| compound | symmetry | system | theory | result |
|---|---|---|---|---|
| thorium digermanide (ThGe2) | I41/amd | -1.5% biaxial strain in the (001) plane | PBEsol | volume per atom 21.9 A^3/atom |
| Cd3ICl5 | - | sheet | HSE06@PBE | computed band gap 4.69 eV |